{"formula": "GST-124", "sg": "#160", "xc": "r²SCAN+rVV10", "formation energy [eV per atom]": -0.10, "experimental value": "GeSb2Te4 (layered tetradymite-like, R-3m): formation enthalpy -79.14 kJ/mol (298 K, silver-saturated, extrapolated from 455-505 K, EMF of galvanic cells)"}
{"formula": "Nb3Cl8", "sg": "P-3m1", "case": "sheet, 1 layer", "xc": "SevenNet-l3i5 (machine-learned potential)", "remark": "doubtful: it includes the strain energy of another functional's geometry", "formation energy [eV per atom]": -1.31}
{"formula": "TiSSe", "sg": "#156", "xc": "PBE+D3(BJ)", "formation energy [eV per atom]": -1.28}
{"formula": "SnSi₂Ge₃N₈", "sg": "#6", "xc": "PET-OMat-S (machine-learned potential)", "formation energy [eV per atom]": -0.32}
{"formula": "Sc3Ga2N5", "sg": "C2/m", "xc": "DFT (LDA)", "formation energy [eV per atom]": -1.48}
{"formula": "Fe₄Ni", "sg": "#12", "xc": "revPBE", "remark": "doubtful: it includes the strain energy of another functional's geometry", "formation energy [eV per atom]": 0.04}
{"formula": "PtPdGe2", "sg": "P21/m", "xc": "DFT (PBE)", "remark": "doubtful: it includes the strain energy of another functional's geometry", "formation energy [eV per atom]": -0.45}
{"formula": "MgCdGe2As4", "sg": "I-4", "xc": "SCAN", "formation energy [eV per atom]": -0.23}
{"formula": "Sn₅S₇Se₃", "sg": "#8", "xc": "PET-OMAD-S+D3(BJ) (machine-learned potential)", "formation energy [eV per atom]": -0.52}
{"formula": "TaNbS₂Se₂", "sg": "#12", "xc": "PBE+D3(BJ)", "formation energy [eV per atom]": -0.97}
{"formula": "silver tetrachloroaluminate", "sg": "#12", "xc": "DFT (LDA)", "remark": "doubtful: it includes the strain energy of another functional's geometry", "formation energy [eV per atom]": -1.29}
{"formula": "IrPd", "sg": "#123", "xc": "MACE-MPA-0 (machine-learned potential)", "formation energy [eV per atom]": 0.20}
{"formula": "NbWO4", "sg": "Cm", "case": "sheet, 1 layer", "xc": "PBE+D3(BJ)", "formation energy [eV per atom]": -2.02}
{"formula": "HfZrBr₃Cl₅", "sg": "#1", "xc": "PBE+D3(BJ)", "formation energy [eV per atom]": -1.82}
{"formula": "Al4P3As", "sg": "Cm", "xc": "DFT (PBE)", "remark": "doubtful: it includes the strain energy of another functional's geometry", "formation energy [eV per atom]": -0.61}
{"formula": "Sn2GeSi3N8", "sg": "Pm", "xc": "DFT (PBEsol)", "remark": "doubtful", "formation energy [eV per atom]": -0.47}
{"formula": "In₅GaSbAs₅", "sg": "#8", "xc": "SevenNet-l3i5+D3(BJ) (machine-learned potential)", "formation energy [eV per atom]": -0.16}
{"formula": "CdHgSSe", "sg": "#160", "xc": "DFT (PBEsol)", "formation energy [eV per atom]": -0.37}
{"formula": "BiSbI₆", "sg": "#148", "xc": "AM05", "remark": "doubtful: it includes the strain energy of another functional's geometry", "formation energy [eV per atom]": -0.72}
{"formula": "Ba₂ZrTiO₆", "sg": "#123", "xc": "revPBE", "formation energy [eV per atom]": -3.17}
{"formula": "VTaC₂", "sg": "#166", "xc": "PET-OMat-S (machine-learned potential)", "formation energy [eV per atom]": -0.52}
{"formula": "Pb₂HfTiO₆", "sg": "#87", "xc": "SCAN", "remark": "doubtful: it includes the strain energy of another functional's geometry", "formation energy [eV per atom]": -2.68}
{"formula": "TaS2", "sg": "R-3m", "xc": "r²SCAN+rVV10", "formation energy [eV per atom]": -1.24, "experimental value": "TaS2 (hexagonal): formation enthalpy -354 kJ/mol, or -1.223 eV/atom (298 K)"}
{"formula": "Mo3ReS8", "sg": "Pmm2", "xc": "optB88-vdW", "remark": "doubtful: it includes the strain energy of another functional's geometry", "formation energy [eV per atom]": -0.93}
{"formula": "NaSbSe₂", "sg": "#227", "xc": "revPBE+D3(BJ)", "remark": "doubtful: it includes the strain energy of another functional's geometry", "formation energy [eV per atom]": -0.65}
{"formula": "ZrTiSe₂S₂", "sg": "#65", "xc": "MACE-MPA-0 (machine-learned potential)", "formation energy [eV per atom]": -1.16}
{"formula": "MnFe", "sg": "#123", "xc": "DFT (PBEsol)", "remark": "doubtful", "formation energy [eV per atom]": 0.01}
{"formula": "Ta₂W", "sg": "#123", "xc": "MACE-MPA-0 (machine-learned potential)", "formation energy [eV per atom]": -0.07}
{"formula": "MoSeTe", "sg": "#6", "xc": "PBE+D3(BJ)", "formation energy [eV per atom]": -0.38}
{"formula": "NiAs-type vanadium monophosphide", "xc": "DFT (r2SCAN)", "formation energy [eV per atom]": -0.89, "experimental value": "formation enthalpy -255.2 kJ/mol (298 K, relative to red phosphorus)"}
{"formula": "Si₂GeSn", "sg": "#8", "xc": "DFT (PBE)", "remark": "doubtful: it includes the strain energy of another functional's geometry", "formation energy [eV per atom]": 0.11}
{"formula": "GeC7", "sg": "P-43m", "xc": "PET-OMat-S (machine-learned potential)", "formation energy [eV per atom]": 0.69}